Simulation summary

With r2SCAN meta-GGA, we obtain for BAs (F-43m) with Ge on 3.12% of the B sites (1.1×10²¹ cm⁻³) (periodic array of neutral dopants, at the undoped r2SCAN lattice) (remark: the same calculation in HSE06 missed its lab check) a change in the electron optical mass on including SOC (rigid bands of the undoped host filled with as many electrons) of 0.0 %.

With r2SCAN meta-GGA, we obtain for Zn-substituted GaP (F-43m, Ga-site dopant fraction 6.25%, dopant concentration 1.5×10²¹ cm⁻³) (periodic array of neutral dopants, at the undoped r2SCAN lattice) (remark: the same calculation in HSE06 missed its lab check) a spin-orbit-induced change in the Drude effective mass of the dopant-free host with the same number of holes in rigid bands of 3 %.

With r2SCAN meta-GGA, we obtain for anatase TiO2 (I41/amd) doped with W on 3.12% of the Ti sites (9.1×10²⁰ cm⁻³) (periodic array of neutral dopants, at the undoped r2SCAN lattice) (remark: the same calculation in HSE06 missed its lab check) a change in the electron optical mass on including SOC (rigid bands of the undoped host filled with as many electrons) of 0.0 %.

Calculations on antimony-doped c-SrTiO3 (Pm-3m) (Sb on 12.5% of Ti sites, 2.1×10²¹ Sb atoms per cm³) (periodic array of neutral dopants, at the undoped r2SCAN lattice) with r2SCAN meta-GGA (remark: the same calculation in HSE06 missed its lab check; forms that distort the whole host were lower) yield a change in the electron optical mass on including SOC (rigid bands of the undoped host filled with as many electrons) of 0.0 %.

With r2SCAN meta-GGA, we obtain for MgZnO2 (Pmc2₁) with Si replacing 3.12% of the Mg atoms, a dopant density of 6.6×10²⁰ cm⁻³ (ordered alloy, periodic array of neutral dopants, at the undoped r2SCAN lattice) (remark: the same calculation in HSE06 missed its lab check) a change in the electron optical mass on including SOC (rigid bands of the undoped host filled with as many electrons) of 0.0 %.

With r2SCAN meta-GGA, we obtain for GaN (P63mc) with Cl on 1.39% of the N sites (6.1×10²⁰ cm⁻³) (periodic array of neutral dopants, at the undoped r2SCAN lattice) (remark: the same calculation in HSE06 missed its lab check) a change in the electron optical mass on including SOC (rigid bands of the undoped host filled with as many electrons) of 0.0 %.

With r2SCAN meta-GGA, we obtain for α-phase Ga2O3 (R-3c) where Si occupies 1.56% of the Ga sites, dopant density 6.5 × 10²⁰ cm⁻³ (periodic array of neutral dopants, at the undoped r2SCAN lattice) (remark: the same calculation in HSE06 missed its lab check) a change in the electron optical mass on including SOC (rigid bands of the undoped host filled with as many electrons) of 0.0 %.